First-principles data

Task: estimate the PET-OMat-S (machine-learned potential) result for the (010) surface of AuGa (Pnma) (t$_{film}$ = 7.5 Å).
Answer: surface energy 0.68 J/m²

Q: What does PET-MAD-S 1.6 (machine-learned potential) give for the (010) surface of Si$_2$GeN$_4$ (P2$_1$/m) (t$_{film}$ = 5.9 Å)?
A: The surface energy is 2.64 J/m².